First-principles data

r2SCAN predicts that zinc(II) sulfide (P63mc) (started as P63mc (form 1)) has an E_f of -0.98 eV/atom. Experiment gives ZnS (phase not stated) a formation enthalpy of -206 kJ/mol (298 K).
optB88-vdW gives Al2GaInSe6 (R3) (-1.2% biaxial strain in the (0001) plane) a total energy per atom referenced to zero strain of 2.900 meV atom⁻¹ and a mean in-plane stress σ_∥ (positive = tensile) of -1.728 GPa.
PBE+D3(BJ) gives AuGaS2 (P-6m2) a density of 5.992 g/cm³, an average nearest-neighbor distance of 2.384 Å, a cell parameter a of 4.061 Å, a unit-cell parameter c of 19.26 Å and a mean distance between the S site and its first-shell neighbors of 2.481 Å.
MACE-MPA-0 (machine-learned potential) gives NbP2Ta (Pc) an E_f of -0.92 eV/atom.
r2SCAN gives Ba2HfTiO6 (Fm-3m) (remark: doubtful: the cells may differ in a second way, such as a distortion that only some of them made, so their differences needn't come from the stated change) an energy difference ΔE with respect to the Pmm2 ordered configuration of -3.508 meV atom⁻¹.
Tersoff (force field) gives Ge3Si5 (P-43m) (-2.25% uniaxial strain along [110], other dimensions held) a total energy per atom referenced to zero strain of 5.791 meV atom⁻¹ and a uniaxial normal stress (compression negative) of -3.982 GPa.
PBE predicts that Pd3V (Fmmm) has a cell parameter a of 5.474 Å, a b lattice parameter of 5.484 Å, a unit-cell parameter c of 7.848 Å, a density of 10.44 g/cm³ and an average nearest-neighbor distance of 2.737 Å.
PBE gives AlBSb2 (R3m) a volume of 24.1 Å³ per atom.
PBEsol gives Al2Ga2InN5 (R3m) (+3% uniaxial strain along [1-100]) an average transverse strain of -0.729 %.
MACE-MPA-0 (machine-learned potential) gives CuInSn2 (P-6m2) a VRH shear modulus G of 11.83 GPa, a VRH-averaged elastic modulus E of 32.79 GPa, a single-crystal elastic constant C11 of 62.91 GPa, a single-crystal elastic constant C12 of 44.56 GPa, a single-crystal elastic constant C13 of 41.13 GPa and a single-crystal elastic constant C33 of 55.53 GPa.
PBEsol predicts that AlGa3In2P6 (Cm) (-0.8% biaxial strain in the (100) plane) has a conduction-band effective mass of 0.19 m_0.
BLYP gives Ge2MoSi2W (Cm) a near-Fermi-level density of states (DOS, window half-width ≈ 0.4 eV) of 0.206 states/eV per atom.
MACE-MPA-0 (machine-learned potential) predicts that Ca2LaO6Ru (R-3) (remark: not the ground state) has a single-crystal elastic constant C44 of 44.97 GPa, an isotropic Poisson ratio (VRH) of 0.316, a v_L (polycrystal) of 6.154 km s⁻¹, a transverse wave speed c_T in a polycrystalline solid of 3.192 km s⁻¹ and a θ_D from the mean sound velocity of 438.5 K.
r2SCAN gives PbTi3 (P63/mmc) a cell parameter a of 5.955 Å, a unit-cell parameter c of 4.802 Å, a density of 7.899 g/cm³, an average nearest-neighbor distance of 2.914 Å, a minimum first-shell coordination distance d_min of Ti of 2.892 Å and a maximum distance from Ti to its first-shell neighbors of 3.063 Å.
MACE-MPA-0 (machine-learned potential) predicts that Al2CoRu (I4mm) has a bulk modulus K of 190 GPa.
PBE+D3 gives magnesium germanium nitride (R3m) a single-crystal elastic constant C33 of 282.1 GPa and a single-crystal elastic constant C44 of 44.24 GPa.